Calculated properties

When tetragonal Zn₄Fe₃ (No. 139) is calculated with r²SCAN, the NN Fe–Fe separation is 2.57 angstrom and the NN Zn–Zn separation is 2.57 angstrom.
When trigonal BiCd₂KCsSb (No. 156) is calculated with r²SCAN+rVV10, the closest Cd–Sb contact distance is 2.83 angstrom, the closest Cd–Bi contact distance is 2.84 angstrom, the closest K–Cd contact distance is 3.68 angstrom and the closest Cs–Bi contact distance is 4.03 angstrom.
When orthorhombic Mo₅Nb₆Ge (No. 71) is calculated with r²SCAN, the closest Nb–Mo contact distance is 2.75 angstrom and the closest Nb–Ge contact distance is 2.82 angstrom.
When orthorhombic Am₂CrSbO₇ (No. 74) is calculated with r²SCAN+U, the closest Sb–O contact distance is 1.98 angstrom, the closest Cr–O contact distance is 2.03 angstrom and the closest Am–O contact distance is 2.22 angstrom.
When rhombohedral MgNaK₃Cl₆ (No. 167) is calculated with r²SCAN+rVV10, the closest Mg–Cl contact distance is 2.51 angstrom, the closest Na–Cl contact distance is 2.80 angstrom and the closest K–Cl contact distance is 3.15 angstrom.
We ran r²SCAN on cubic CoV₆Ge (No. 200) and found that its NN V–V separation is 2.28 angstrom, its closest V–Co contact distance is 2.60 angstrom and its closest V–Ge contact distance is 2.63 angstrom.
When Ca2CuZn7 (P-4m2) is calculated with r²SCAN, the closest Cu–Zn contact distance is 2.49 angstrom, the NN Zn–Zn separation is 2.49 angstrom and the closest Ca–Zn contact distance is 3.14 angstrom.
When tetragonal ordered In₀.₈Ga₀.₂I (No. 87) is calculated with r²SCAN+rVV10, the closest Ga–I contact distance is 3.26 angstrom and the closest In–I contact distance is 3.38 angstrom.